Computed values

crystal; space group; case; functional; remark; result; experimental value
Ag2Cu3; P4/mmm; (100) surface plane, 6.9 Å slab; r2SCAN meta-GGA; -; E_vac − EF 4.19 eV; -
tetragonal perovskite SnTiO3; -; point defect Al_{Sn}, x_Al = 25%; rVV10; -; "unit-cell edge length a 3.856 angstrom; cell parameter along the c axis 4.648 angstrom; average distance from the dopant site to its 4 nearest neighbors 1.818 angstrom; volumetric strain based on volume per atom 0.889 %"; -
Nb4Mo; I4/m; (100) surface plane, 10.9 Å slab; HSE06 hybrid DFT; -; N(E) within ~0.2 eV of EF 0.849 states/eV per atom; -
Pt4Cu3; I4/mmm; -; MEAM (force field); -; lowest Γ-point phonon frequency excluding acoustic modes (imaginary reported as negative) 48.91 cm^-1; -
cinnabar-type HgSe; P3221; Hf substituting for Hg, 1 in 12; HSE06 hybrid DFT; -; "computed max. energy gap near EF 0.568 eV; computed E_LUMO − E_HOMO 0.568 eV"; undoped HgSe (F-43m): band gap = 0.0 eV (zero-gap material)
SrAuSbSe3; P21/m; neutral point defect v_{Sb}, 24-atom supercell; HSE06 hybrid DFT; -; N(E) within ~0.4 eV of EF 0.233 states/eV per atom; -
Zr4RuPt3Ge4; Pm; -; r2SCAN meta-GGA; -; "N(E) within ~0.4 eV of EF 0.509 states/eV per atom; ZrRuGe–ZrPtGe mixing energy (Pnma endmembers as reference) 7.456 meV/atom"; -
Na2ZrF6; P-31m; neutral point defect Na_{i}, 27-atom supercell; DFT (PBEsol); -; "net spin magnetization integrated over the cell 1 μB; maximum spin magnetic moment on a single atom 0.167 μB"; -
TeSO4; Ima2; -; r2SCAN meta-GGA; -; mean atomic volume 14.9 A^3/atom; -
ordered Sr0.75Ca0.25S; P4/mmm; (110) surface plane, 5.9 Å slab; HISS; -; computed bandgap 4.24 eV; -
SrHOBr; P63mc; -; SevenNet-0 (machine-learned potential); -; mean atomic volume 21.0 A^3/atom; -
FePdSb4; P21/c; (001) surface plane, 6.4 Å slab; HSE06 hybrid DFT; -; net magnetic moment μ 0.39 μB per atom; -
Ta2Nb4MoC7; R-3m; -; SOGGA; -; N(E) within ~0.4 eV of EF 0.392 states/eV per atom; -
Ti4Pt3; R-3; neutral point defect v_{Ti} (site 2 of 3), 28-atom host supercell, Ti-rich regime; DFT (PBEsol); -; formation energy E_f 1.87 eV; -
Ag2CdSnS2Se2; C2; P substituting for Se, 1 in 8; HSE06 hybrid DFT; -; "computed max. energy gap near EF 0.687 eV; computed E_LUMO − E_HOMO 0.000 eV"; -
HfTi2O; -; thin film exposing the (100) face, ~9 Å thick, indexed on the ordered crystal's axes, outermost Ti replaced by Ge; HSE06 hybrid DFT; -; N(E) within ~0.2 eV of EF 0.437 states/eV per atom; -
Sc3SiC; Pm-3m; -; GAM; -; N(E) within ~0.4 eV of EF 0.419 states/eV per atom; -
Mn2PtNi9; P-3m1; (0001) surface, 12.3 Å film; r2SCAN meta-GGA; -; net magnetic moment μ 1.17 μB per atom; -
Rh3Ga; -; thin film exposing the (111) face, thickness ≈ 13 Å; DFT (PBEsol); -; E_vac − EF 5.04 eV; -
CeNi2Ge2; I4/mmm; point defect Co_{Ni}, x_Co = 25%; PBEsol+SOC; -; "N(E) within ~0.4 eV of EF 1.871 states/eV per atom; net spin magnetization integrated over the cell 1.81 μB; maximum spin magnetic moment on a single atom 0.917 μB; maximum absolute site-resolved orbital moment m_orb 0.168 μB"; -
MnFeCoPd; P4mm; (110) surface plane, 3.8 Å slab; PET-OMat-S (machine-learned potential); -; E_surf 1.75 J/m²; -
Zr2CoSi; Pmc21; -; HSEsol; -; N(E) within ~0.4 eV of EF 0.629 states/eV per atom; -
spinel CdCr2S4; -; point defect P_{S}, x_P = 12.5%; vdW-DF-cx; -; "net spin magnetization integrated over the cell 11 μB; maximum spin magnetic moment on a single atom 2.860 μB"; -
Ruddlesden–Popper Sr3Ti2O7; I4/mmm; point defect Na_{Sr} (12-fold site), 1 out of 6; HSE06 hybrid DFT; doubtful: it includes the strain energy of another functional's geometry; energy of substitution 5.48 eV; -
Ag2HgGeSTe3; Cm; -; HSE06 hybrid DFT; -; "computed max. energy gap near EF 0.715 eV; computed E_LUMO − E_HOMO 0.715 eV"; -
CaMn2I6; P-31m; S substituting for I, 1 in 18; r²SCAN+rVV10; -; energy of substitution 1.31 eV; -
CaMgS2; Cmcm; -; DFT (PBEsol); -; lowest Γ-point phonon frequency excluding acoustic modes (imaginary reported as negative) 83.49 cm^-1; -
MnSbTe; P3m1; two-dimensional crystal, layer count 2; rVV10; -; cleaving energy 0.77 J/m²; -
ordered Mg0.2Cd0.8Se0.2Te0.8; Cm; (010) surface plane, 6.8 Å slab; DFT-LDA; -; E_vac − E_VBM 5.64 eV; -
HfCr2Al5; C2/m; Nb substituting for Hf, 1 in 4; r²SCAN+rVV10; doubtful: the cells may be in different spin or electronic states, so their differences needn't come from the stated change; energy of substitution -3.74 eV; -
AlB3PSbAs2; Cm; -; DFT (PBEsol); -; mean atomic volume 16.3 A^3/atom; -
TiAl3Co2Cu4; Amm2; -; r2SCAN meta-GGA; -; formation energy -0.37 eV atom⁻¹; -